Calculated properties

With HSE12+SOC, we obtain for Ti$_2$TaSi$_3$ in P2/m a computed band gap of 0.00 eV.

Calculations on TlVOBr$_3$Cl in P1 with r²SCAN yield a hole mass (harmonic mean over directions) of 0.573 m_e.